Computed values

Within r2SCAN+rVV10, HfCp2Cl2 adsorbed on amorphous SiO2 with 4.1 Si-CH3 per nm² (molecular adsorption, coverage 0.69 nm⁻²) (remark: one small patch, and a learned potential made the glass) is found to have a surface deformation energy of 0.01 eV, an adsorbate distortion energy of 0.01 eV, a ΔE_int of the deformed adsorbate and slab of -0.71 eV and a nonlocal vdW term of the adsorption energy of -0.40 eV.
An O atom (neighbours Ga at 1.90 Å (which has 4 O), Ga at 2.00 Å (5 O), In at 2.11 Å (5 O), Zn at 2.25 Å (5 O)) in amorphous-phase InGaZnO4 (pristine structure from quench run 3, 1 eV line broadening, absolute energy scale set by the measured peak of ZnO) was studied in r2SCAN with a full core hole (remark: such values missed their lab check; a learned potential made the glass), where its O K-edge onset energy (σ = 0.25 Mb) equals 532.48 eV, its normalized first moment of the O K-edge XAS spectrum over 528–548 eV equals 538.58 eV, its O K-edge XAS peak position (1st of 2 peaks) equals 534.2 eV and its energy of the 2nd of 2 peaks in the O K-edge XANES equals 537.8 eV.